First-principles data

| Compound | Symmetry | Case | Functional | Result |
|---|---|---|---|---|
| Bi4Pb7Se13 | P-1 | neutral Cu interstitial (Cu_i), 48-atom cell | r2SCAN | maximum change in position of a host atom 0.266 Å |
| Pd6Al5 | Immm | (001) surface, 19.3 Å film | v2-sregTM | near-Fermi-level density of states (DOS, window half-width ≈ 0.2 eV) 0.392 states/eV per atom |